Calculated properties

1. surface-hydroxylated m-HfO2(-111) (2.3 OH_t and 2.3 OH_br per nm²), O atom (bonded to C and Ti, and to Hf of the surface; one of 3 alike) of intact adsorbed Ti(OMe)4, adsorbate coverage of 0.76 per nm²: r2SCAN ΔSCF on r2SCAN+rVV10 geometries (remark: its lab check passed, but had no case like this; a bond of the surface opens) core-level O 1s binding energy (from the vacuum level of the adsorbate-free surface, calibrated to one measured line) 537.39 eV, core-level O 1s binding-energy shift (relative to the substrate's own line) 2.18 eV, initial-state part of the O 1s shift (relative to the substrate's own line) 1.58 eV, final-state (screening) part of the O 1s shift (relative to the substrate's own line) 0.60 eV
2. Mo(110)/m-HfO2(010)/Mo(110) stack with 5.6 extra O atoms per nm², O atom (bonded to 2 Hf at 2.00 to 2.07 Å and 1 Mo at 2.20 Å; 2.8 Å from the defect's centre; 2.0 Å into the monoclinic HfO2(010) from the electrode's outer plane) at Si on Mo's site (0.4 Å into the electrode from the electrode's outer plane) in a stack: LAK ΔSCF on r2SCAN geometries (remark: atoms' shifts narrowly missed their lab check; one small model of the interface; includes a wider rearrangement of the stack) core-level O 1s binding-energy shift (relative to the same atom without the defect) -0.33 eV
3. platinum cluster (n = 6) on a bare TiC(100) substrate, most stable configuration found, no reaction with the surface: DFT (PBEsol) (remark: the same calculation in r2SCAN+rVV10 missed its lab check; a larger cell may hold a lower, longer shape) binding energy per atom against isolated adatoms (positive if bound) 0.75 eV, energy to detach one atom as an isolated adatom 0.82 eV, energy per atom relative to the bulk metal 0.53 eV, energy to split into adsorbed clusters of 4 and 2 atoms 1.56 eV, energy to split into adsorbed clusters of 3 and 3 atoms 1.36 eV
4. c-BP, Rh-for-B substitution: hybrid DFT (HSE06) distance from the Rh atom to its nearest neighbour, P (charge 0) 2.13 Å, displacement of the Rh atom from the lattice site (charge 0) 0.32 Å, distance from the Rh atom to its nearest neighbour, P (charge -1) 2.15 Å, displacement of the Rh atom from the lattice site (charge -1) 0.30 Å
5. amorphous In-Ga-Zn oxide (In:Ga:Zn = 2:1:3), Zn atom (bonded to 4 O; 3.72 Å from the defect) (the higher in coupling of 2 such) at an O vacancy (charge +2; the missing O was bonded to 2 In and 2 Zn; nearest metals In at 2.3 Å, In at 2.6 Å, Zn at 2.7 Å, Zn at 3.0 Å and Zn at 3.1 Å): LAK on r2SCAN geometries (remark: such values missed their lab check; a learned potential made the glass) quadrupole coupling C_Q of ⁶⁷Zn 28.9 MHz
6. Q³ α-cristobalite SiO2(101) surface (4.9 SiOH nm⁻²), band of the Si-O stretch of OH bonded to Si (mixed with the motion of the slab's own bonds; the higher in wavenumber of 2 such; one mode per cell) at the reacting site before the step O-HfI3* + H2O → O-HfI2(OH)* + HI (earlier: HfI4 binds at O-H and loses I as HI), cell area 1.6 nm²: DFT (PBEsol) (remark: not checked against measurements; rough, from few k-points) infrared intensity (per cell, summed over both in-plane directions) 160 km/mol
7. cubic TiN [Fm-3m], adsorbed H* on the (100) facet, unreconstructed vicinal (501) surface, steps along [010], 10.5 Å terraces, one H per 8.4 Å of step, H at the step bonded to 1 step-foot Ti and 1 step-edge Ti: DFT (PBEsol) (remark: not checked against measurements) energy relative to its best terrace site -1.01 eV
8. monoclinic ZrO2, N-for-O substitution next to a C-for-O substitution, charge 0, spin 1/2, on the O site with 4 Zr at a mean 2.21 Å and the O site with 3 Zr at a mean 2.09 Å, about C1 symmetry, nucleus: Zr with 6 O at 2.08 to 2.21 Å and 1 C at 2.46 Å, 3.04 Å from the atom with the most spin: r2SCAN on HSE06 geometries (remark: this charge is never the stable one; the isotropic part is numerically unsure by about 3 MHz; the isotropic part lacks core polarization; in a test radical the isotropic part was over 25% off the all-electron value) isotropic ⁹¹Zr hyperfine coupling a -57.2 MHz